{"compound": "adsorbate-free W(110) against model SiOCH (methylated a-SiO2, 2.8 Si-bound CH3 and 1.4 OH per square nanometre)", "system": "initial uptake of pentakis(dimethylamido)tantalum with no inhibitor, precursor at 10 Pa", "method": "transition-state theory on r2SCAN+rVV10 (no better than guessing on published processes)", "remark": "this method missed its lab check on sticking probabilities; first steps on ideal surfaces, not a film's selectivity; one patch of a glass that a learned potential made; the slab may have a lower form; this approach missed its lab check on selectivity; uptake on W(110) may be too high", "log10 of the ratio of the uptake rate on W(110) to that on SiOCH at 150 °C": 0.0, "log10 of the ratio of the uptake rate on W(110) to that on SiOCH at 250 °C": 0.0, "log10 of the ratio of the uptake rate on W(110) to that on SiOCH at 350 °C": 0.0}